DFT results

PBEsol predicts that the (11-20) face of Al2 Ga1 In1 Sb4 [R3m] (film thickness 4.4 Å) has a ⟨d_NN⟩ of 2.644 Å, a film thickness measured between the outermost atomic centers of 3.105 Å and a minimum distance between any two atoms of 2.603 Å.